Within r2SCAN, Hf6Rb2C3O6 (P2_1/c) is found to have a total magnetic moment per atom of 0.00 μB/atom.